Simulation summary

HSE06, without spin-orbit coupling run on 24R-carborundum finished: computed energy gap of the photodiode's absorbing layer = 2.60 eV
HSE06, with r2SCAN's spin-orbit correction run on Pb2Y2O7 (Fd-3m) finished: computed energy gap of the photodiode's absorbing layer = 2.29 eV
HSE06, with r2SCAN's spin-orbit correction run on OsSbSe (P21/c), wavelength: 620, thickness: 2500, diameter: 30, bias: 5, gap: HSE06, bands: semilocal finished: computed energy gap of the photodiode's absorbing layer = 1.69 eV
HSE06, with r2SCAN's spin-orbit correction run on MoSn2O5 (P21/c) finished: computed energy gap of the photodiode's absorbing layer = 2.19 eV
HSE06, with r2SCAN's spin-orbit correction run on CdCa3O4 (Imm2), wavelength: 248, thickness: 2000, diameter: 50, bias: 3, gap: HSE06, bands: semilocal, electron mobility: 50 (remark: with an input set by hand) finished: computed energy gap of the photodiode's absorbing layer = 3.39 eV
HSE06, with r2SCAN's spin-orbit correction run on Bi2Ag4O5 (Pnna) finished: computed energy gap of the photodiode's absorbing layer = 2.75 eV
HSE06, with r2SCAN's spin-orbit correction run on TaSr5N5 (Pbcm) finished: computed energy gap of the photodiode's absorbing layer = 2.06 eV
HSE06, with r2SCAN's spin-orbit correction run on LiAgGeF6 (P-31c), wavelength: 193, thickness: 2000, diameter: 50, bias: 3, gap: HSE06, bands: semilocal, hole mobility: 0.68 (remark: with an input set by hand) finished: computed energy gap of the photodiode's absorbing layer = 4.53 eV
HSE06, without spin-orbit coupling run on AlF3 (Pm-3m) finished: computed energy gap of the photodiode's absorbing layer = 10.17 eV
HSE06, with r2SCAN's spin-orbit correction run on PtGeSe (Pca21) finished: computed energy gap of the photodiode's absorbing layer = 0.85 eV
HSE06, with r2SCAN's spin-orbit correction run on arsenopyrite-type RuSbS finished: computed energy gap of the photodiode's absorbing layer = 1.55 eV
HSE06, with r2SCAN's spin-orbit correction run on KCeAuS3 (Cmcm) finished: computed energy gap of the photodiode's absorbing layer = 1.64 eV
HSE06, with r2SCAN's spin-orbit correction run on BiLa3S6 (R-3) finished: computed energy gap of the photodiode's absorbing layer = 2.42 eV
HSE06, without spin-orbit coupling run on ErCsO2 (P63/mmc), wavelength: 193, thickness: 1000, diameter: 30, bias: 2, gap: HSE06, bands: semilocal (remark: 4f levels left out) finished: computed energy gap of the photodiode's absorbing layer = 4.16 eV
HSE06, without spin-orbit coupling run on α-zinc dichloride finished: computed energy gap of the photodiode's absorbing layer = 5.66 eV
HSE06, with r2SCAN's spin-orbit correction run on Bi4(P2Se6)3 (P21/c), wavelength: 630, thickness: 600, diameter: 10, bias: 0.5, gap: HSE06, bands: semilocal, electron mobility: 10 (remark: with an input set by hand) finished: computed energy gap of the photodiode's absorbing layer = 1.56 eV
HSE06, with r2SCAN's spin-orbit correction run on Ga4TeSe3 (P63mc) finished: computed energy gap of the photodiode's absorbing layer = 1.22 eV
HSE06, without spin-orbit coupling run on B-type dysprosium(III) oxide (remark: 4f levels left out) finished: computed energy gap of the photodiode's absorbing layer = 5.56 eV
HSE06, with r2SCAN's spin-orbit correction run on Cd3Mg2TeS4 (I-4m2) finished: computed energy gap of the photodiode's absorbing layer = 1.69 eV
HSE06, with r2SCAN's spin-orbit correction run on mercury thioindate (HgIn2S4) (Fd-3m), wavelength: 355, thickness: 2000, diameter: 50, bias: 3, gap: HSE06, bands: hse06 finished: computed energy gap of the photodiode's absorbing layer = 1.42 eV
HSE06, with r2SCAN's spin-orbit correction run on Ba2Cu2ZrS5 (C2/m) finished: computed energy gap of the photodiode's absorbing layer = 0.96 eV
HSE06, without spin-orbit coupling run on ErNaP2S6 (P-1) (remark: 4f levels left out) finished: computed energy gap of the photodiode's absorbing layer = 3.57 eV
HSE06, with r2SCAN's spin-orbit correction run on germanium(IV) selenide (GeSe2) (Fdd2) finished: computed energy gap of the photodiode's absorbing layer = 2.52 eV
HSE06, with r2SCAN's spin-orbit correction run on AlYS3 (Pnma), wavelength: 193, thickness: 2000, diameter: 50, bias: 3, gap: HSE06, bands: semilocal finished: computed energy gap of the photodiode's absorbing layer = 2.97 eV